Simulation summary

The neutral antimony vacancy (site 1 of 4) in In4GaPSb4 (Cm, no. 8) (30-atom cell, from the pure elements) was studied in r2SCAN+SOC (remark: doubtful: it includes the strain energy of another functional's geometry), where its formation energy equals 2.6 eV.
CsZnAgS2 (Cmme) was studied in HSE06, where its volume equals 27 Å³ per atom.